Simulation summary

one Cr atom on free-standing monolayer 1T-TiS2 with two S vacancies, one in each face and as close as they can be, at its deepest site by r2SCAN+rVV10 (remark: the spin state depends on the k-mesh; a lower state that displaces an atom of the sheet isn't counted; a site away from the opening is lower) => Hirshfeld moment of Cr 4.03 μB, net spin moment 5 μB